Compound	Case	Theory	Remark	Core-level Zr 3d5/2 binding-energy shift (relative to the substrate's own line) [eV]
hydroxylated monoclinic ZrO₂ (1̄11) facet with 4.5 μ-OH groups per nm²	surface Zr atom (bonded to 6 O, and to O of the adsorbate; 1.7 Å below the adsorbate-free surface's top heavy atom) beside reacted acetic acid (split into C2H3O2 (on Zr) and H (on O)), at a coverage of 0.75/nm²	PBEsol ΔSCF on r2SCAN+rVV10 geometries	its lab check passed, but had no case like this; other products may be lower; less sure for a transition metal in a compound	0.14